r²SCAN gives orthorhombic ordered YbNi2As1.5P0.5 (Amm2) an average nearest-neighbor distance around As (CN = 5) of 2.382 Å.